DFT results

According to r2SCAN, Ga substituting for Hg in AgHg2AlTe4 in I-42m (1 in 8) (remark: doubtful) has a cell spin magnetic moment of 0.250 Bohr magnetons and a largest local spin magnetic moment μ<sub>spin</sub> of 0.048 Bohr magnetons.
According to mBJ, a neutral P vacancy (site 2 of 4) in GaAl5P6 in R3 (48-atom cell) (remark: doubtful) has a cell spin magnetic moment of 0.086 Bohr magnetons and a largest local spin magnetic moment μ<sub>spin</sub> of 0.012 Bohr magnetons.
At the PBEsol+D3(BJ) level, a Bi substitutional on Te (BiTe) (next to 4 Hg) in Hg<sub>3</sub>ZnSeTe<sub>3</sub> in R3m (site fraction 1/12) (remark: doubtful: the moment doesn't fit the electron count, so bands are partly filled on this k-mesh) shows a cell spin magnetic moment of 0.630 Bohr magnetons and a largest local spin magnetic moment μ<sub>spin</sub> of 0.199 Bohr magnetons.
At the SCAN+rVV10 level, Te substituting for V in scheelite-type ScVO4 in I41/a (1 in 4) shows a cell spin magnetic moment of 1 Bohr magnetons and a largest local spin magnetic moment μ<sub>spin</sub> of 0.490 Bohr magnetons.